Within DFT-PBEsol, the point defect Ge_C in YMn2Al2C (P4/mmm, #123) (site fraction 1/4) is found to have a ΔE_sub of 0.30 eV.

Within SevenNet-0 (machine-learned potential), the point defect Pt_Ni in TiNiAl2 (P3m1, #156) (site fraction 1/9) is found to have a ΔE_sub of -1.18 eV.

Sn substituting for P (site 1 of 4) in In3GaP2As2 (R3m) (1 in 12) was studied in r2SCAN+D3(BJ)-ATM, where its ΔE_sub equals 1.92 eV.

Within DFT-PBEsol, As substituting for Ge (site 2 of 3) in Y2CuNi3Ge4 (P-4m2) (1 in 12) is found to have a ΔE_sub of 0.00 eV.

The point defect As_Se in Mo2SeTe3 (P2/m, #10) (site fraction 1/4) was studied in r2SCAN+rVV10 (remark: doubtful), where its ΔE_sub equals 1.34 eV.

The point defect Rh_In in indium vanadate-V (site fraction 1/4) was studied in rSCAN (remark: doubtful: it includes the strain energy of another functional's geometry), where its ΔE_sub equals 2.71 eV.

Within DFT-PBEsol, Cu substituting for Zn in LaPt4Zn (Cmmm) (1 in 6) is found to have a ΔE_sub of 0.73 eV.

Within rVV10, the point defect Te_S in ZrSSe (P6_3mc, #186) (site fraction 1/8) is found to have a ΔE_sub of 1.45 eV.

B substituting for C (site 3 of 3) in Ta3Mo5C4N4 (Cm) (1 in 8) was studied in hybrid DFT (HSE06), where its ΔE_sub equals 0.50 eV.

Within optB88-vdW, the point defect Sr_La in LaZnAl2Si (I4mm, #107) (site fraction 1/9) (remark: doubtful: it includes the strain energy of another functional's geometry) is found to have a ΔE_sub of 0.37 eV.

Within DFT-PBEsol, the point defect Pd_Al (next to 5 Al and 6 Cu) in eta2-AlCu (site fraction 1/15) is found to have a ΔE_sub of -0.52 eV.

The point defect O_N (site 5 of 6) in HfZr4NbN6 (P3m1, #156) (site fraction 1/18) was studied in DFT (r2SCAN), where its ΔE_sub equals -1.40 eV.

Within hybrid DFT (HSE06), the point defect Ta_Ge in β-molybdenum digermanide (site fraction 1/18) is found to have a ΔE_sub of 1.33 eV.

Within MACE-MPA-0 (machine-learned potential), the point defect Al_Ga in D03 Fe3Ga (Fm-3m, #225) (site fraction 1/8) is found to have a ΔE_sub of -0.38 eV.

Within WC, the point defect Hg_Al in sodalite-type tetracalcium trialuminate (site fraction 1/12) (remark: doubtful: it includes the strain energy of another functional's geometry) is found to have a ΔE_sub of 8.97 eV.

The point defect Hf_Nb in NbW6Mo (Cmmm, #65) (site fraction 1/4) was studied in vdW-DF2 (remark: doubtful: it includes the strain energy of another functional's geometry), where its ΔE_sub equals 0.25 eV.

The point defect Cu_Ag (next to 9 Ag and 5 Sc) in Sc2Ag3 (I4/mmm, #139) (site fraction 1/15) was studied in hybrid DFT (HSE06), where its ΔE_sub equals 0.14 eV.

The point defect Er_Cd in cadmium oxide (CdO) (Fm-3m, #225) (site fraction 1/16) was studied in DFT (r2SCAN), where its ΔE_sub equals -4.70 eV.

Within hybrid DFT (HSE06), Ge substituting for C in LaCo3CuC (P6/mmm) (1 in 6) (remark: doubtful: it includes the strain energy of another functional's geometry) is found to have a ΔE_sub of 1.57 eV.

The point defect Ga_Ti in C15 TiCo2 (site fraction 1/8) was studied in hybrid DFT (HSE06), where its ΔE_sub equals 0.23 eV.

Within DFT (r2SCAN), the point defect Au_Ge in Hf3Ge2 (P4/mbm, #127) (site fraction 1/12) is found to have a ΔE_sub of 1.14 eV.

The point defect Au_Zn (6-fold site) in Cu2ZnO4 (R3m, #160) (site fraction 1/4) was studied in hybrid DFT (HSE06) (remark: doubtful: this method may have relaxed the cell to another structure than the given one), where its ΔE_sub equals 3.98 eV.

Within r2SCAN+D3(BJ), the point defect Sn_In in Bi2Te3-type indium(III) telluride (R-3m, #166) (site fraction 1/14) is found to have a ΔE_sub of 0.21 eV.

The point defect Bi_Sb in Ni2AuInSb (P3m1, #156) (site fraction 1/6) was studied in DFT-PBEsol, where its ΔE_sub equals 0.78 eV.